Computed values

Crystal & Space group & Method & Result \\
\hline
BiGaB2O6 & R-3 & DFT (PBE) & heat of formation -2.0 eV/atom \\
Ga3NbZr2Sc2 & I4/m & DFT (PBE) & G 51 GPa; E 131 GPa \\
Pt2RbTe3 & R-3m & r²SCAN+rVV10 & ρ 7.75 g cm⁻³; decomposition energy (negative if stable) -24 meV atom⁻¹; cohesive energy of the solid 4.08 eV/atom \\
Sn2YbEuLi4 & P4/mmm & DFT (r2SCAN) & heat of formation -0.5 eV/atom \\